Simulation summary

tetragonal Mg4TaPd5 in P4/mmm, no. 123 by DFT (r2SCAN) -> ε″ (interband, 3 eV) 8.0, ε″ (interband, 5 eV) 6.1
rhombohedral Mg4RhPd2Au in R-3m, no. 166 by DFT (r2SCAN) -> ε″ (interband, 0.5 eV) 68, ε″ (interband, 0.75 eV) 19, ε″ (interband, 1 eV) 13, ε″ (interband, 1.25 eV) 14, ε″ (interband, 1.5 eV) 14, ε″ (interband, 2 eV) 11
orthorhombic Ni8Al2As in Immm, no. 71 by DFT (r2SCAN) -> ε″ (interband, 3 eV) 9.3, ε″ (interband, 5 eV) 7.4
Sr4NiRh3O12 in Im-3m by r²SCAN+U -> ε″ (interband, 0.5 eV) 21, ε″ (interband, 0.75 eV) 24, ε″ (interband, 1 eV) 3.7, ε″ (interband, 1.25 eV) 4.4, ε″ (interband, 1.5 eV) 8.8, ε″ (interband, 2 eV) 9.0